Calculated properties

Compound & Space group & System & Method & Remark & Result \\
\hline
cubic molybdenum (Mo) & Im-3m & ruthenium replacing molybdenum at the 71-degree mixed (1/2)⟨111⟩ dislocation, b = 1/2⟨111⟩, ξ ∥ ⟨111⟩, (110) glide plane, defect repeated periodically every 8.1 Å along the line & PBEsol & - & Ru nearest-neighbour distance at the dislocation core 2.44 angstrom; Löwdin Q(Ru), core site 0.12 e; core-centre distance of the minimum-energy site 1.3 angstrom; percentage excess in Voronoi volume at its preferred site in the pristine core -3.4 % \\
diamond cubic silicon & - & substitutional Zr impurity, ground-state structure at each charge state q & HSE06 & - & V_rel (q = 0) 6.2 Å^3; rate of change of formation energy with (001) in-plane biaxial tensile strain at charge 0 -48 meV/%; strain derivative of the defect formation energy for uniaxial stress along [110] (tensile strain positive), charge state 0, minimum over defect orientations -84 meV/%; strain sensitivity of the defect formation energy under [110] uniaxial tensile stress, signed maximum over orientations (q = 0) 39 meV/% \\
Zr substituting for W adjacent to V_Se in free-standing monolayer 2H-WSe₂ & - & - & rev-vdW-DF2 & such values missed their lab check & double acceptor level (-/2-) above Ev 1.34 eV; double acceptor level (-/2-) below Ec 0.26 eV; ε(-1/-2) − E_vac -3.97 eV \\
the fcc Cu(111) / 7 atomic planes of N-terminated WC-type TaN(0001) / fcc Cu(111) junction & - & listed from the bottom up, matched at 4:3:4 surface cells, strained by up to 0.4%, each crystal's close-packed rows turned from the last one's by 30° then 30°, the two leads twinned & r2SCAN & an idealized interface & net charge per unit area of the bottom Cu from Bader analysis 5.6 e/nm²; net Bader charge per unit area of the TaN -11.2 e/nm²; Bader charge transfer per unit area, top Cu (positive when this Cu donates electrons) 5.6 e/nm² \\
low-density amorphous structure of InGaZnO₄ at 5.53 grams per cubic centimetre & - & O atom (bonded to 1 In and 2 Ga; 3.48 Å from the defect) at an O vacancy (charge 0; the missing O was bonded to 1 In, 1 Ga and 1 Zn; nearest metals Ga at 1.6 Å, In at 1.8 Å, Zn at 1.9 Å, Zn at 3.1 Å and Zn at 3.1 Å) & LAK on r2SCAN geometries & such values missed their lab check; a learned potential made the glass; includes a lasting rearrangement of the glass & oxygen-17 quadrupolar coupling C_Q 4.58 MHz \\
wurtzite ZnO with Mg on 66.7% of the cation sites & - & (0001) film at +1% biaxial strain, one quasi-random Mg32Zn16O48 cell & r2SCAN+rVV10 & - & cell volume divided by the number of cation sites 23.58 Å^3; c-to-a ratio 1.529; average internal parameter u 0.3948; mean biaxial stress (tension positive) 1.7 GPa \\
gaseous GeF2(OH)2 & - & name: difluorodihydroxygermane & binary-encounter-Bethe (BEB) theory on Hartree-Fock orbitals with an ωB97M-V threshold & not checked against measurements & total cross section for ionization by electron impact at 200 eV 6.68 Å²; total cross section for ionization by electron impact at 500 eV 4.34 Å²; total cross section for ionization by electron impact at 1000 eV 2.74 Å² \\
gas-phase reaction Ru(vtms)(CO)4 → Ru(CO)4 + SiMe3(vinyl) & - & vtms: vinyltrimethylsilane & a collision-limit estimate on CCSD(T)//PBE0-D3(BJ) & not checked against measurements & log10(k∞,max/s⁻¹) at 200 °C 5.4; log10(k∞,max/s⁻¹) at 300 °C 8.0; log10(k∞,max/s⁻¹) at 400 °C 9.8 \\
tetragonal dimolybdenum nitride (Mo₂N) & I4₁/amd & - & r2SCAN & not checked against measurements & area-normalised bulk conductance in the ballistic limit ([010] direction, 300 K) 0.922 ×10¹⁵ S/m² \\
bare Ru(0001) versus amorphous SiO2 with 4.1 OH per nm² & - & initial uptake of tricarbonyl(trimethylenemethane)ruthenium after the inhibitor butylamine (100 Pa; a full layer wherever it stays), precursor at 10 Pa & transition-state theory on optB88-vdW//r2SCAN+rVV10 (no better than guessing on published processes) & r2SCAN+rVV10 missed its lab check on sticking probabilities; first steps on ideal surfaces, not a film's selectivity; one patch of a glass that a learned potential made; the reference surface relaxed to a lower form; the slab has a lower form; this approach missed its lab check on selectivity; uptake on Ru(0001) is rough & base-10 logarithm of the uptake rate on Ru(0001) relative to SiO₂ at 150 °C 0.9 \\
Na–Sc pair (neutral atoms, isolated) & - & lowest-energy spin-unrestricted solution found & scalar-relativistic r2SCAN & - & total spin squared ⟨S²⟩ at an interatomic distance of 0.125 Å 2.00; total spin squared ⟨S²⟩ at an interatomic distance of 0.15 Å 2.00; total spin squared ⟨S²⟩ at an interatomic distance of 0.2 Å 0.63; total spin squared ⟨S²⟩ at an interatomic distance of 0.25 Å 0.00; total spin squared ⟨S²⟩ at an interatomic distance of 0.3 Å 0.00; total spin squared ⟨S²⟩ at an interatomic distance of 0.35 Å 0.00 \\
a shorted capacitor of wurtzite Al0.67Sc0.33N (0001) between Mo(110) electrodes & - & 8 cation planes thick, ordered alloy with zigzag chains of the rarer cation, bcc Mo strained to fit the film, abrupt single-domain model, with 2/3 N added for each outermost cation at its top interface, at the bottom electrode & RPBE on r2SCAN+rVV10 geometries & the same calculation in r2SCAN+rVV10 missed its lab check; an electrode reconstructed; includes any change in the interface's bonding & ΔΦB for electrons (P away from electrode − P toward electrode) -0.28 eV \\
the MnP-type NiSi(010) / 7 S atoms per nm² / MnP-type NiSi(010) junction & - & listed from the bottom up, close-packed rows parallel & r2SCAN & this method missed its lab check; an idealized interface & work of separation at the weakest cut 0.78 J m-2 \\
methylated a-SiO₂ (SiOCH model) with 2.8 Si-CH₃ and 1.4 OH per nm² & - & bis(ethylcyclopentadienyl)ruthenium adsorbed on a full inhibitor layer of 1,3-dimethylimidazol-2-ylidene (bound by IMe + H* → C5H9N2*; 0.7 per nm²), 1.45 nm² supercell & HSE06-D3(BJ)//r2SCAN+rVV10 & not checked against measurements; one patch of a glass that a learned potential made; the slab may have a lower form & adsorption energy for molecular (undissociated) adsorption, negative if favourable -0.99 eV \\
adsorbate-free amorphous HfO₂ & - & ligand transfer O* + COF2 → O-COF* + F*, which hands F to a top Hf atom (originally bonded to 5 O), 1.19 nm² surface cell & RPBE//r2SCAN+rVV10 & not checked against measurements; one patch of a glass that a learned potential made & barrier height measured from the adsorbed state 0.13 eV; relative energy of the transition state, with the separated reactants as zero -0.83 eV; reverse activation energy 1.17 eV \\
H-passivated Ge(110) & - & reaction SiH2Cl2(g) + H* → SiHCl2* + H2(g) (exchange with a surface group; the two bonds swap partners) at a surface Ge atom, 1.36 nm² surface cell & RPBE//r2SCAN+rVV10 & not checked against measurements & reactant adsorption energy (negative if bound) 0.13 eV; reaction energy ΔE, separated reactants → separated products 0.16 eV; E_rxn with the gaseous product still adsorbed, relative to the separated reactants 0.18 eV; E_des of the gaseous product -0.02 eV \\
a-Si₃N₄ with 4.3 NH₂/nm² and 4.3 NH/nm² & - & reaction N-H* + Ru(EtCp)(NC4H4) → N-Ru(EtCp)* + pyrrole (Ru(EtCp)(NC4H4) = (ethylcyclopentadienyl)(pyrrolyl)ruthenium), 1.16 nm² supercell & r2SCAN+rVV10 & its edge-sharing tetrahedra may be unusually reactive; one patch of a glass that a learned potential made; the slab has a lower form & length of the new Ru-N bond in the product 1.94 angstrom \\
O₃ on H-covered Ru(0001) (θ_H = 1 ML, fcc hollows) & - & molecular adsorption, coverage 0.99 nm⁻² & vdW-DF2 & not checked against measurements; at best metastable, as a reacted form is lower in r2SCAN+rVV10; a bond of the surface opens & Ead (negative values indicate attraction to the surface) -1.33 eV \\
amorphous In-Ga-Zn oxide (In:Ga:Zn = 5:1:6) & - & In atom (bonded to 5 O; 3.79 Å from the defect) at interstitial H (charge +1; as a hydroxyl; nearest metals Zn at 2.6 Å, Ga at 2.7 Å, Zn at 2.8 Å, Zn at 2.8 Å and In at 2.9 Å) & r2SCAN & not checked against measurements; a learned potential made the glass; without the cell's charged background, about 0.2 eV higher per unit of positive charge; with the core hole its sign may differ & In 1s BE shift (initial state only) vs. mean In BE of the defect-free film 0.15 eV; initial-state chemical shift of the In 1s XPS binding energy from the same atom's defect-free value 0.00 eV \\
amorphous Al2O3 on SnO(001) & - & Al atom (bonded to 5 O at 1.80 to 1.94 Å; 5.2 Å into the amorphous Al2O3 from the interface) in a stack & PBEsol ΔSCF on HSE06+D3(BJ) geometries & atoms' shifts narrowly missed their lab check; one small model of the interface; the frozen core made Al's shifts 12% off in test molecules & Al 2p CLS vs. mean BE inside a-Al₂O₃ 0.30 eV; ΔEB(Al 2p, initial state) relative to the amorphous Al₂O₃ interior mean 0.35 eV; final-state screening component of the Al 2p XPS shift from the mean line in the bulk-like region of the amorphous Al₂O₃ -0.05 eV \\
SiGe (F-43m) with B replacing 3.12% of the Si atoms (7.3×10²⁰ cm⁻³) & - & ordered alloy, periodically repeated neutral dopants, lattice constants fixed at the undoped r2SCAN values, no SOC & LAK on r2SCAN geometries & the same calculation in HSE06 missed its lab check & hole effective mass from the plasma frequency 0.335 m₀; bare plasma frequency ωp 1.74 eV \\
surface step CH₂C(O)CCHCHC* + O* → CHC(O)CCHCHC* + OH* on the (211) face of rhodium & - & - & rev-vdW-DF2 & - & breaking C-H bond distance at the TS 1.43 angstrom; TS H···O distance (bond formation) 1.24 angstrom; magnitude of the imaginary frequency at the transition state in the rigid-slab approximation 1574 cm⁻¹; Bader charge on the adsorbate in the transition state (net) -1.54 e; zero-point energy correction to the forward activation energy -0.17 eV \\
bare (0001)-oriented cobalt surface & - & surface Co atom (bonded to H and 9 Co; level with the adsorbate-free surface's top heavy atom; one of 2 alike) beside reacted SiH(NMe2)3 (split into C6H18N3Si (on Co) and H (on Co)), surface concentration Γ = 1.19 nm⁻² & RPBE ΔSCF on r2SCAN+rVV10 geometries & its lab check passed, but had no case like this; its calibration, in a metal, may not carry over; other products may be lower; about the mean of a spin-split line & binding energy of the Co 2p3/2 photoemission line (zero at the Fermi level, calibrated using one measured line) 778.15 eV \\
bond cleavage in gaseous CoBr(CO)₂⁻ yielding Co(CO)₂⁻ and a neutral Br atom & - & - & ωB97M-V//ωB97X-D3(BJ) & not checked against measurements; unsure, as CCSD(T) disagrees; spin-contaminated; a ground state's spin is unsure & 0 K dissociation energy 4.23 eV \\
OH-terminated amorphous Al₂O₃ (7.2 OH nm⁻²) & - & MoCl5 adsorbed on a full inhibitor layer of hexafluoroacetylacetone (enol) (bound by Hhfac + OH* → C5HO2F6* + H2O; 2.7 per nm²), 1.11 nm² supercell & optB88-vdW//r2SCAN+rVV10 & not checked against measurements; one patch of a glass that a learned potential made; the slab has a lower form & adsorption energy for molecular (undissociated) adsorption, negative if favourable -0.65 eV \\
N on O's site in amorphous In-Ga-Zn oxide (In:Ga:Zn = 3:1:1) & - & at an O site originally bonded to Zn at 2.00 Å, Zn at 2.06 Å, In at 2.12 Å, In at 2.21 Å & HSE06 & a learned potential made the glass; not checked against measurements, and a related check on crystals missed; the RPA puts such levels lower in energy; one site in one model & transition level (+/-) below Ec 0.56 eV \\
amorphous Ru₇₂B₂₈ with one Ru atom replaced by Ir & - & mean of the per-site values & PBEsol on r2SCAN geometries & the same calculation in r2SCAN missed its lab check; a learned potential made the glass; sites were chosen for an easy hop of the host's atom & vacancy-mechanism activation energy referenced to Ru self-diffusion, ΔEm − Eb with Eb positive for attraction -0.08 eV \\
reaction AlBr* → Al* + Br* on Al-terminated γ-TiAl(110) & - & - & RPBE//rev-vdW-DF2 & - & activation energy (Ea) relative to the adsorbed reactant state 0.98 eV; Ea,app (from the gas-phase reactant) -1.07 eV \\
orthorhombic Lu₃Ru & Pnma & r2SCAN-optimized geometry with lattice parameters c < a < b & LAK + Boltzmann transport with a constant relaxation time & the same calculation in r2SCAN missed its lab check on Hall coefficients for a constant mean free path & low-field ordinary Hall constant at 295 K for a field applied along the a direction (positive if hole-like) -4.61 ×10⁻¹⁰ m³/C; low-field Hall coefficient R0 for H ∥ b at T = 295 K -17.4 ×10⁻¹⁰ m³/C; ordinary weak-field Hall coefficient at 295 K with the field along the c axis (negative for electron-like carriers) -2.31 ×10⁻¹⁰ m³/C; 295 K ordinary Hall coeff. (low field, avg. over directions, − for electrons, + for holes) -8.09 ×10⁻¹⁰ m³/C \\
reaction Si(OH)₂F-OSiH₃ + HF + HCl (aq, Si-O cleavage, SiO₂ cluster model) & - & 3 extra explicit H2O, [preassociated etchant] = 1 M, associative mechanism & ωB97M-V/SMD//B3LYP-D4 & this method missed its lab check & G(reactant complex) − G(separated reactants) at 25 °C 15.0 kJ mol⁻¹; Gibbs free energy difference ΔG at 25 °C of transition state 1 (Si-F formation accompanied by H transfer) with respect to the sum of the isolated reactants 44.6 kJ mol⁻¹; free energy of intermediate 1 (adduct) at 25 °C with respect to the separated reactants 23.8 kJ mol⁻¹; G_rel of the 2nd TS (H transfer, 25 °C, reference: reactants at infinite separation) 32.0 kJ mol⁻¹; G(INT2, adduct) − G(separated reactants) at 25 °C 31.8 kJ mol⁻¹; ΔG of the product complex vs. separated reactants (25 °C) 4.6 kJ mol⁻¹ \\
tetragonal rutile tin dioxide & - & substitutional Al impurity at the Sn site & HSE06 & not checked against measurements & minimum stable charge state -1 e \\
tetragonal B₂ReTi₂ & P4/mbm & r2SCAN-relaxed structure & PBEsol & - & Sharvin conductance per unit area through the (001) plane 0.613 ×10¹⁵ S/m²; Sharvin conductance per unit area through the (100) plane 0.330 ×10¹⁵ S/m²; Sharvin conductance per unit area through the (110) plane 0.312 ×10¹⁵ S/m²; Sharvin conductance per unit area through the (101) plane 0.551 ×10¹⁵ S/m²; Sharvin conductance per unit area through the (111) plane 0.506 ×10¹⁵ S/m² \\